the Li-Ir compound LiIr3 (space group Imm2) (r2SCAN-optimized geometry with lattice parameters a < c < b) was studied in PBEsol + Boltzmann transport with a constant relaxation time (remark: the same calculation in r2SCAN missed its lab check on Hall coefficients for a constant mean free path), where its 295 K ordinary Hall coeff. (low field, B along a, − for electrons, + for holes) equals 1.91 ×10⁻¹⁰ m³/C, its ordinary low-field Hall coefficient RH for B ∥ b at 295 K (negative for electrons) equals 0.470 ×10⁻¹⁰ m³/C, its ordinary weak-field Hall coefficient at 295 K with the field along the c axis (negative for electron-like carriers) equals 2.13 ×10⁻¹⁰ m³/C and its direction-averaged ordinary low-field Hall coefficient RH at 295 K (negative for electrons) equals 1.50 ×10⁻¹⁰ m³/C.

2H-WS2 (P63/mmc) with Ta on 4.17% of the W sites (7.7×10²⁰ cm⁻³) (bulk layered crystal, periodic array of neutral dopants, at the undoped r2SCAN+rVV10 lattice, no spin-orbit coupling) was studied in TASK on r2SCAN+rVV10 geometries (remark: not checked against measurements), where its Fermi velocity relative to that of the undoped band, corrected for supercell zone folding equals 0.98, its spectral weight of the band crossing EF after unfolding equals 87 %, its Ta character of the band at the Fermi surface equals 6.2 % and its site-projected band weight at the Fermi surface (replaced atom, before doping) equals 2.8 %.

Within ωB97M-V//ωB97X-D3(BJ), the gas-phase dissociative ionization e⁻ + RhCp(CO)(py) → RhCp(py) + CO⁺ + 2 e⁻ (py: pyridine) (remark: not checked against measurements) is found to have a 0 K thermochemical limit for the reaction of 15.46 eV.

Within r2SCAN+rVV10, Zn/Ta co-substituted wurtzite AlN with cation-site fractions of 25% Zn and 12.5% Ta (σ = 0, single SQS configuration, Al30Zn12Ta6N48) is found to have a cell volume divided by the number of cation sites of 22.33 Å3, an axial ratio of 1.593 and a mean wurtzite internal parameter u of 0.3824.

Within r2SCAN + T-matrix and Boltzmann transport, an As_O center in α-Al2O3 (charge state +5, off-site As (interstitial–vacancy-like), free-carrier scattering neglected, directionally averaged) (remark: this method missed its lab check on dopants that give free carriers; the defect's scattering is probably a little low) is found to have a 300 K lattice thermal conductivity at a defect density of 1E17 cm-3 of 39.5 W m⁻¹ K⁻¹, a phonon thermal conductivity at 300 K and a defect density of 1 × 10¹⁸ cm⁻³ of 39.1 W m⁻¹ K⁻¹, a phonon thermal conductivity at 300 K and a defect density of 1 × 10¹⁹ cm⁻³ of 35.6 W m⁻¹ K⁻¹ and a κL at 300 K with 1 × 10²⁰ defects/cm³ of 21.6 W m⁻¹ K⁻¹.

Within rev-vdW-DF2, a layer of Cl* adatoms on Si-terminated TiSi(210) (axis convention b < c < a) (simulation cell of 0.97 nm² in the surface plane) is found to have a Φ(θ = 4.1 nm⁻²) of 5.98 eV, a Δq_Bader per adsorbate (mean, negative for electron gain) at 4.1 nm⁻² of -0.53 e, a Φ(θ = 6.2 nm⁻²) of 5.84 eV, a Δq_Bader per adsorbate (mean, negative for electron gain) at 6.2 nm⁻² of -0.58 e, a Φ(θ = 7.2 nm⁻²) of 5.59 eV and a Δq_Bader per adsorbate (mean, negative for electron gain) at 7.2 nm⁻² of -0.61 e.

the P21/c monoclinic phase of HfO2 with Ce dopants occupying 6.25% of cation sites (coherent with the (111) plane of the polar phase at +1% biaxial strain, in its own most stable orientation, one SQS supercell (Hf30Ce2O64)) was studied in DFT-PBEsol (remark: not checked against measurements; the monoclinic phase is strongly distorted), where its calculated band gap Eg (counting any defect levels) equals 2.14 eV.

Within rev-vdW-DF2, the saddle point for O migration into the Rh(110) surface (O coverage 1.6 atoms/nm², between the most stable surface site and the most stable subsurface site up to 2.15 Å deep) is found to have a vibrational wavenumber of O in the frozen host (lower of two modes normal to the path) of 403 cm-1 and a higher of the two O vibrational frequencies perpendicular to the path (host atoms fixed) of 503 cm-1.

A nearest-neighbor Ga_Zn–O_i pair in indium gallium zinc oxide InGaZnO4 (space group P2/m) (row-ordered Ga/Zn, charge state -1, at the O site coordinated by 2 Ga (1.89–1.90 Å) and 2 Zn (1.99–2.34 Å)) was studied in DFT (r2SCAN), where its Bader charge on a single Ga atom at 2.6 Å from the defect centre equals 1.87 e, its O Bader charge (mean of 2 atoms, 2.8 Å from defect centre) equals -1.31 e, its Bader charge on a single O atom at 3.0 Å from the defect centre equals -1.31 e, its Bader charge on a single Zn atom at 3.2 Å from the defect centre equals 1.37 e, its Bader charge on a single O atom at 3.2 Å from the defect centre equals -1.30 e and its O Bader charge (mean of 2 atoms, 3.6 Å from defect centre) equals -1.31 e.

Within RPBE//rev-vdW-DF2, the elementary step SiI3OCH(CH3)2* + * → SiI2OCH(CH3)2* + I* on C54-TiSi2(111) with Si termination (remark: not checked against measurements) is found to have a reaction energy with each species adsorbed separately of -0.88 eV.

one lithium atom on a suspended hexagonal BN single layer with a four-atom nanopore centred on a missing N site, its three neighbours also missing was studied in HSE06+rVV10 on r2SCAN+rVV10 geometries (remark: the same calculation in r2SCAN+rVV10 missed its lab check), where its maximum binding energy over all sites, relative to the free atom (positive = bound) equals 4.56 eV and its energy of the lowest-energy site referenced to the adatom on the pristine sheet equals -4.42 eV.

Within optB88-vdW//rev-vdW-DF2, cyclo[C(CHCH)CHCHCHCHCH]* + O* → cyclo[C(CHC)CHCHCHCHCH]* + OH* on Ru(10-11) (remark: not checked against measurements) is found to have a reaction energy with each species adsorbed separately of 0.28 eV.

an O dangling bond (backed by two Hf) with Cl in place of the O near the interface of amorphous HfO2 on monolayer WS2 (within non-crystalline HfO2, 1.4 Å from interface no. 2) was studied in HSE06+D3(BJ) (remark: one site in one model), where its spin-only total magnetic moment of the supercell, charge state 0 equals 0.00 μ_B, its nearest-neighbor distance of the Cl atom, to Hf, charge state 0 equals 2.445 angstrom and its Q(Cl) from IAO analysis, charge state 0 equals -0.35 e.

an O vacancy in amorphous In-Zn oxide (In:Zn = 1:2) (mean over sites) was studied in HSE06 (relaxed in HSE06) + transition-state theory with r2SCAN prefactors (remark: a learned potential made the glass; not checked against measurements), where its log10 vacancy hopping rate [s⁻¹], lowest-Ea jump, charge +2, 100 °C equals 6.8, its log10 vacancy hopping rate [s⁻¹], lowest-Ea jump, charge +2, 250 °C equals 8.6 and its log10 vacancy hopping rate [s⁻¹], lowest-Ea jump, charge +2, 400 °C equals 9.6.

Within scalar-relativistic ωB97M-V, the palladium–osmium neutral-atom pair in isolation (lowest electronic state found, classical scattering, repulsive part of the potential, vs. center-of-mass energy) (remark: not checked against measurements) is found to have a σMT(E = 100 eV) of 4.98 Å², a σMT(E = 300 eV) of 3.35 Å², a σMT(E = 1000 eV) of 2.01 Å² and a σMT(E = 3000 eV) of 1.14 Å².

gaseous Cd(OH)⁻ (singlet, anion of: hydroxocadmium) was studied in ωB97X-D3(BJ), where its cadmium–oxygen distance equals 2.214 angstrom.

Within hybrid DFT (HSE06), tetragonal (P42/nmc) ZrO2 with Y on 12.5% of the cation sites and compensating vacancies on 3.12% of the O sites, with the dopants filling adjacent cation planes in turn, normal to the polar phase's b axis (stress-free, Zr28Y4O62 cell) (remark: not checked against measurements; the tetragonal cell is distorted, and is tetragonal only on average) is found to have a shortest edge length of the pseudo-cubic unit cell of 5.129 angstrom, an intermediate-length cell edge in the pseudocubic setting of 5.130 angstrom and a longest pseudocubic lattice parameter of 5.170 angstrom.

A Zr_i center in zirconium silicide Zr2Si (space group I4/mcm) was studied in r2SCAN + transition-state theory with r2SCAN vibrations (remark: this method missed its lab check on diffusion in compounds), where its log10 of the defect diffusion coefficient along the c axis in cm²/s at 300 °C equals -5.3.

Dichlorobis(cyclopentadienyl)hafnium adsorbed on a full inhibitor layer of aniline (bound by aniline + OH* → C6H6N* + H2O; 4.2 per nm²), less one molecule per cell, on amorphous HfO2 surface bearing 6.7 OH groups per nm² (lateral cell area 1.19 nm², under 10 Pa of gas) was studied in transition-state theory on ωB97M-V//r2SCAN+rVV10 (remark: not checked against measurements; one patch of a glass that a learned potential made; with estimated vibrations), where its log10 θ_mol,eq (fractional, non-reactive) at 250 °C equals -4.1.

Ni on Si's site at the 30° Shockley partial in Si (space group Fd-3m) (Burgers vector 1/6⟨112⟩, line along ⟨110⟩, glide plane (111), core structure: glide set, with its core atoms paired along the line, one defect per 15.4 Å of line) was studied in DFT (r2SCAN) (remark: this method missed its lab check), where its dislocation binding energy with the Fermi level at the middle of the band gap, positive if attractive, defect charge -1 in the bulk and 0 at the dislocation core equals 1.05 eV, its segregation energy to the dislocation for charge state 0, sign chosen so that positive means attraction equals 1.01 eV and its segregation energy to the dislocation for charge state -1, sign chosen so that positive means attraction equals 1.04 eV.

Mg/Nb co-substituted wurtzite GaN with cation-site fractions of 16.7% Mg and 8.33% Nb (σ = 0, single SQS configuration, Ga36Mg8Nb4N48) was studied in r2SCAN+rVV10, where its average Born dynamical charge of N transverse to the c axis equals -2.66 e and its Z*33(N), mean, with axis 3 along c equals -2.81 e.

gaseous Ba(OH)2⁺ (doublet, cation of: dihydroxobarium) was studied in ωB97X-D3(BJ), where its center–ligand internuclear distance R(Ba–O) equals 2.314 angstrom and its O–Ba–O angle equals 57 deg.

Within rev-vdW-DF2//r2SCAN+rVV10, the reaction N-H* + SiMe3(NHSiMe3) → N-SiMe2(NHSiMe3)* + CH4 (first ligand exchange) on β-Si3N4(0001) terminated with 6.0 NH2 and 6.0 NH groups per nm² (periodic cell with a 1.50 nm² cross section) (remark: not checked against measurements) is found to have an energy change on reactant adsorption (adsorbed minus separated) of -0.55 eV, an E(separated products) − E(separated reactants) of -1.20 eV, an E(adsorbed products before desorption) − E(separated reactants) of -1.38 eV and a ΔE for desorption of the volatile product of 0.18 eV.

Within PBEsol on rescaled r2SCAN geometries, a free-standing 0.4 nm thick (001) film of Mo2N (space group I41/amd) (6 atomic layers) (remark: not checked against measurements) is found to have an E − E_bulk per atom at 0 K of 0.658 eV per atom and an excess energy per unit nominal surface area at 0 K of 1.77 J m-2.